Task: estimate the r2SCAN+rVV10 result for TmDyK2S4 in P2/m.
Answer: formation energy -2.21 eV per atom